Computed values

HfZrPdS6 in P1 | r2SCAN (remark: doubtful: it includes the strain energy of another functional's geometry) | mixing energy relative to Zr2PdS6 and Hf2PdS6 in the P-1 structure -0.241 meV per atom